Simulation summary

Hf2Zn [I4/mmm, No. 139], cell and coordinates from the r²SCAN meta-GGA
functional: LAK + Boltzmann transport with a constant mean free path
remark: the same calculation in r2SCAN missed its lab check
ordinary RH (B ∥ a, B → 0, 295 K): -2.34 ×10⁻¹⁰ m³/C
295 K low-field ordinary Hall coefficient (B along c, electrons negative, holes positive): -1.60 ×10⁻¹⁰ m³/C
direction-averaged ordinary low-field Hall coefficient RH at 295 K (negative for electrons): -2.10 ×10⁻¹⁰ m³/C